Computed values

## Ru6GeAs (R-3m)
DFT (LDA) results
electronic density of states near the Fermi level (within about 0.2 eV): 1.124 states/eV per atom